Calculations on Ho on Mg's site in Mg2SiO4 (space group Cmc21) (site 4a at 0 0.11 0, in the growth that favours it most) with r2SCAN with HSE06 band edges yield a defect formation energy ΔH_D,q (q = +1, E_F = E_V) of -3.31 eV, a defect formation energy ΔH_D,q (q = 0, E_F = E_V) of 2.69 eV and a defect formation energy ΔH_D,q (q = -1, E_F = E_V) of 8.35 eV.

Calculations on niobium incorporated on the hafnium sublattice in BaHf2O5 (space group C2/m, no. 12) (4i site at (0.46, 0, 0.29), under the growth conditions most favorable for the defect) with r2SCAN with HSE06 band edges yield a defect formation energy ΔH_D,q (q = +1, E_F = E_V) of -3.43 eV, a defect formation energy ΔH_D,q (q = 0, E_F = E_V) of 0.51 eV, a defect formation energy ΔH_D,q (q = -1, E_F = E_V) of 4.99 eV and a defect formation energy ΔH_D,q (q = -3, E_F = E_V) of 15.42 eV.

Calculations on carbon incorporated on the oxygen sublattice in calcite-type InBO3 (defect formation energy minimized over growth conditions) with r2SCAN with HSE06 band edges (remark: further charges may be stable) yield a defect formation energy ΔH_D,q (q = +4, E_F = E_V) of -2.96 eV, a defect formation energy ΔH_D,q (q = +3, E_F = E_V) of -1.52 eV and a defect formation energy ΔH_D,q (q = +2, E_F = E_V) of -0.36 eV.

Calculations on a potassium-on-sodium antisite in K6Na3GaSb4 (space group P63/mmc, no. 194) (defect formation energy minimized over growth conditions) with r2SCAN+rVV10 with HSE06 band edges yield a defect formation energy ΔH_D,q (q = -2, E_F = E_V) of 3.08 eV.